DFT results

Compound; Space group; Functional; Result
Cu4Zn3Sn; Im-3m; DFT-r2SCAN; "width of the hyperbolic range of photon energy 0.00 eV; chroma C* 4; lightness L* 88; redness a* -2; yellowness b* 3; least plasma energy over polarisations 7.86 eV"
AgB3O5; Pna2_1; DFT-r2SCAN; bulk modulus 56 GPa
LiCo2Ga3; P-3m1; DFT-r2SCAN; magnetic moment 0.00 μB/atom
beryllium tungstate; I4_1/amd; DFT-r2SCAN; "density 7.91 g/cm³; energy above competing phases 97 meV/atom; cohesive energy 6.29 eV/atom"